r-TiAl$_{2}$ by phonons alone in r2SCAN, at 300 K => mean free path of electrons at 300 K in r2SCAN 13.1 nm